Calculated properties

Formula, Space group, Theory, Result
tetragonal CaHfAu₂, P4/mmm, PBEsol, "elastic modulus C13 67.33 GPa; elastic modulus C33 143.6 GPa; elastic modulus C44 35.72 GPa; direction-averaged Drude plasma frequency 4.579 eV; ħω_p,ab 5.237 eV; free-carrier plasma energy in the c direction 2.840 eV"
rhombohedral SnHfO₃, R3m, LDA, elastic modulus C13 93.07 GPa; elastic modulus C33 170.7 GPa; elastic modulus C44 54.97 GPa; Poisson's ratio (Voigt–Reuss–Hill average) 0.317; polycrystalline longitudinal sound velocity 5.156 km/s; S-wave velocity of the polycrystalline material 2.668 km/s
rhombohedral Ba₄MgSe₅, R3̄m, PBEsol, elastic modulus C13 32.98 GPa; elastic modulus C33 66.60 GPa; elastic modulus C44 31.12 GPa; Poisson's ratio (Voigt–Reuss–Hill average) 0.299; polycrystalline longitudinal sound velocity 3.722 km/s; S-wave velocity of the polycrystalline material 1.994 km/s
trigonal ordered Rb₀.₅Na₀.₅ZnSb, P3̄m1, PBEsol, elastic modulus C13 10.65 GPa; elastic modulus C33 22.31 GPa; elastic modulus C44 13.24 GPa; Poisson's ratio (Voigt–Reuss–Hill average) 0.211; polycrystalline longitudinal sound velocity 3.388 km/s; S-wave velocity of the polycrystalline material 2.051 km/s
Ni2CuIn, I-4m2, PBEsol, "elastic modulus C13 148.0 GPa; elastic modulus C33 198.1 GPa; elastic modulus C44 76.53 GPa; direction-averaged Drude plasma frequency 5.573 eV; ħω_p,ab 5.122 eV; free-carrier plasma energy in the c direction 6.380 eV"
In2AlP2As, I-4m2, SG4, "elastic modulus C13 55.79 GPa; elastic modulus C33 94.51 GPa; elastic modulus C44 41.86 GPa; Poisson's ratio (Voigt–Reuss–Hill average) 0.301; theoretical Vickers hardness (H_v, empirical model) 4.864 GPa; polycrystalline longitudinal sound velocity 5.022 km/s"
SrB2HfO6, R-3c, PBEsol, elastic modulus C13 74.51 GPa; elastic modulus C33 120.7 GPa; elastic modulus C44 23.97 GPa; Poisson's ratio (Voigt–Reuss–Hill average) 0.332; polycrystalline longitudinal sound velocity 5.585 km/s; S-wave velocity of the polycrystalline material 2.798 km/s
trigonal SiBiS₃, P3̄1m, rVV10, elastic modulus C13 10.92 GPa; elastic modulus C33 32.71 GPa; elastic modulus C44 5.93 GPa; Poisson's ratio (Voigt–Reuss–Hill average) 0.316